* Y₂RhAl₄Ge₂ (yttrium rhodium aluminum germanide) (I4/mmm), (100) facet, 8.3 Å film: DFT (r2SCAN) work function 4.01 eV
* Sr-La-Au compound SrLaAu₃ (Cmcm), (110) facet, 7.9 Å film: hybrid DFT (HSE06) (remark: doubtful) work function 2.79 eV
* PdTeI (001) (P4₂/mmc), 8.4 Å film: DFT (LDA) work function 4.96 eV
* ScHf₂Si₂ (scandium hafnium silicide) (P4/mbm), (100) facet, 7.0 Å film: hybrid DFT (HSE06) work function 3.61 eV
* Nb-Ni compound NbNi₃ (R3̄m), (0001) facet, 6.4 Å film: HSE12 work function 4.90 eV
* VCoSi (vanadium cobalt silicide) (R3̄m), (112̄0) facet, 7.5 Å film: DFT (r2SCAN) (remark: doubtful) work function 4.53 eV
* Pt-Cu-Al compound Pt₄Cu₃Al (C2/m), (100) facet, 7.9 Å film: DFT (r2SCAN) work function 5.03 eV
* Fe-Ni-Zn compound FeNiZn₂ (P4/mmm), (110) facet, 3.7 Å film: r2SCAN+rVV10 work function 4.46 eV
* Hf₂ZrIrAu₂Al₃ (010) (Amm2), 11.6 Å film: TM work function 3.74 eV
* B1 AmP (001), 14.0 Å film: PBEsol+SOC work function 3.67 eV
* Ta2Nb5, (0001) film, about 13 Å thick ({111} on the underlying cubic axes): HISS work function 3.86 eV
* MgAu2AgAl2 (P-3m1), (10-10) surface, 11.6 Å film: N12 work function 4.43 eV
* Pt7Au2 (P-31m), (0001) surface, 13.7 Å film: DFT-PBEsol work function 5.90 eV
* Ca-Cu-Ga compound Ca₂Cu₂Ga (C2/c), (010) facet, 11.1 Å film: optB88-vdW work function 2.53 eV
* BaIr2PdGa4 (R-3m), (11-20) surface, 6.4 Å film: hybrid DFT (HSE06) work function 3.82 eV
* W-Mo compound W₅Mo₄, slab model of the (100) surface, about 9 Å thick, with Ta for the outermost W: hybrid DFT (HSE06) work function 4.13 eV
* Ti-Nb-Co compound Ti₂NbCo₃ (Imma), (001) facet, 11.7 Å film: hybrid DFT (HSE06) work function 4.30 eV
* Ba-Mn-Bi compound BaMn₂Bi₂ (I4/mmm), (101) facet, 8.6 Å film: DFT (r2SCAN) (remark: not the ground state; doubtful) work function 4.01 eV
* Hf₄C₃N, slab model of the (110) surface, about 11 Å thick ({100} on the underlying cubic axes), with Ge for the outermost C: HSEsol work function 4.44 eV
* Fe-Cu-Al compound FeCuAl (P4/nmm), (100) facet, 5.8 Å film: hybrid DFT (HSE06) work function 3.70 eV
* Y₅TeSe₅ (010) (C2/m), 8.6 Å film: r2SCAN+SOC work function 2.85 eV
* Cu₂SnTe₃ (copper tin telluride) (Imm2), (100) facet, 8.6 Å film: hybrid DFT (HSE06) work function 5.30 eV
* Ba-Mg compound Ba₃Mg₂ (P4/mmm), (101) facet, 4.2 Å film: DFT-PBEsol work function 2.63 eV
* Ta-W compound Ta₂W, slab model of the (001) surface, about 10 Å thick, with Nb for the outermost Ta: DFT (LDA) work function 4.05 eV